barium telluride BaTe5 [Cmmm]
functional: r2SCAN+rVV10
resistivity times mean free path along worst axis: 43.4 ×10⁻¹⁶ Ω m²

cesium indium titanium iodide CsIn2TiI6 [Cm]
functional: r2SCAN+U+rVV10
largest spin moment within a sphere: 0.95 μB

Rb3PbNi2F9 [P-3m1]
functional: hybrid DFT (HSE06)
calculated least direct gap: 5.71 eV
calculated band gap with spin-orbit coupling: 5.36 eV

Y8CuTe4Se3 [R-3m]
functional: r2SCAN+rVV10
nearest neighbours (Y–Cu): 2.75 Å
nearest neighbours (Y–Se): 2.87 Å
nearest neighbours (Y–Te): 3.07 Å

palladium gallium antimonide Pd6GaSb [P4/mmm]
functional: DFT (r2SCAN)
mean interband ε2 from 800 to 2500 nm: 47

barium strontium rhenium nitride Ba2SrRe2N6 [C2/m]
functional: DFT (r2SCAN)
field gradient Vzz (Ba): 7.27 ×10²¹ V/m²
field gradient's asymmetry (Ba): 0.46
quadrupole coupling size (Ba): 41.5 MHz
highest NQR line (Ba): 21.5 MHz
field gradient Vzz (Sr): -6.80 ×10²¹ V/m²
field gradient's asymmetry (Sr): 0.12

vanadium cobalt boride VCoB2 [Pnma]
functional: DFT (r2SCAN)
interband ε2 (0.5 eV): 88
interband ε2 (0.75 eV): 71
interband ε2 (1 eV): 57
interband ε2 (1.25 eV): 39
interband ε2 (1.5 eV): 30
interband ε2 (2 eV): 21

vanadium platinum silicide V2PtSi2 [P4/mbm]
functional: DFT (r2SCAN)
states at the Fermi level: 0.15 per eV per atom

Bi2Te3-type indium(III) telluride
functional: r2SCAN+rVV10
interband ε2 (0.5 eV): 6.4
interband ε2 (0.75 eV): 9.8
interband ε2 (1 eV): 17
interband ε2 (1.25 eV): 11
interband ε2 (1.5 eV): 11
interband ε2 (2 eV): 12

barium iridium tantalum oxide Ba2IrTaO6 [Fm-3m]
functional: DFT (r2SCAN)
shear modulus: 96.5 GPa
Young's modulus: 247 GPa
Poisson ratio: 0.28
density: 9.24 g/cm³
hydrostatic bulk modulus: 188 GPa
universal anisotropy index: 0.37

scandium rhodium germanide ScRh6Ge4 [P-6m2]
functional: DFT (r2SCAN)
nearest neighbours (Rh–Ge): 2.42 Å
nearest neighbours (Sc–Ge): 3.05 Å

zinc silicate phase IV
functional: hybrid DFT (HSE06)
calculated band gap: 4.65 eV
observed: Zn2SiO4 (willemite, R-3): band gap = 5.4 eV

YCr2Si2C [P4/mmm]
functional: r2SCAN + spin-orbit coupling
magnetic anisotropy constant: 0.31 MJ/m³
magnetic anisotropy energy: 0.081 meV per magnetic atom

Li2FeV(P2O7)2 [P1]
functional: r2SCAN+U
mean Bader basin volume (Li): 3.5 Å³
mean Bader basin volume (Fe): 7.5 Å³
mean Bader basin volume (V): 8.0 Å³
mean Bader basin volume (P): 2.8 Å³
mean Bader basin volume (O): 15.9 Å³

zinc nickel fluoride ZnNiF4 [C2/c]
functional: r2SCAN+U
mean spins with what they induce (Ni): 2 μB

rubidium iridium fluoride Rb3IrF7 [Cm]
functional: hybrid DFT (HSE06)
sizes of the largest moments within atomic spheres (Ir): 0.54 μB